DFT results

With GGA-PBEsol, we obtain for the band of the O-H stretch of OH bonded to Si (one mode per cell) at the reacting site before the step O-Ru(C5H5)(CO)2* + H2O → O-Ru(OH)(CO)2* + CpH (earlier: RuCpEt(CO)2 binds at O-H and loses Et as C2H6) on α-cristobalite SiO2(101) with 4.9 single silanols per nm² (1.6 nm² cell) (remark: not checked against measurements) an out-of-plane IR intensity per cell of 1.7 km/mol.

Calculations on the band of the bend of GeH bonded to three Si (4 modes per cell) at the reacting site before the step H* + H* → H2(g) (at two neighbouring top atoms (Ge-H and Ge-H)) on hydrogen-terminated Si(111) surface (1.2 nm² cell) with GGA-PBEsol (remark: not checked against measurements; rough, from few k-points) yield an IR intensity per cell summed over both in-plane directions of 1200 km/mol.